Simulation summary

Crystal, System, Functional, Remark, Quadrupole coupling C_Q of ¹⁷O [MHz]
amorphous InGaZnO4 (cooled at 270 K/ps), "O atom (bonded to 3 In at 2.00 to 2.10 Å), defect-free, quenched sample 3", r²SCAN with semicore states, such values missed their lab check; a learned potential made the glass, 6.13